monoclinic hafnium dioxide, complex formed by a tungsten-for-hafnium substitution and a strontium-for-hafnium substitution, charge -2, spin 1, about C1 symmetry, nucleus: W with 7 O at 1.95 to 2.24 Å, part of the defect and with the most spin; hybrid DFT (HSE06) (remark: transition-metal guests' couplings missed their lab check; much of the isotropic part may be the PAW potential's error; the PAW potential made test molecules' isotropic parts too large; the orbital term is left out, and may be large; the isotropic part lacks core polarization; in a test radical the isotropic part was over 25% off the all-electron value); ¹⁸³W isotropic hyperfine coupling constant: -178 MHz
HZO (HfZrO4) [Pc, no. 7], complex formed by an oxygen vacancy and a tungsten-for-hafnium substitution, polar orthorhombic phase, Hf and Zr in alternate (001) planes, charge +3, spin 1/2, on the O site with 2 Hf and 2 Zr at a mean 2.19 Å, about C1 symmetry, nucleus: W with 6 O at 1.81 to 2.13 Å, part of the defect and with the most spin; hybrid DFT (HSE06) (remark: transition-metal guests' couplings missed their lab check; much of the isotropic part may be the PAW potential's error; the PAW potential made test molecules' isotropic parts too large; the orbital term is left out, and may be large; the isotropic part lacks core polarization; in a test radical the isotropic part was over 25% off the all-electron value); ¹⁸³W isotropic hyperfine coupling constant: -154 MHz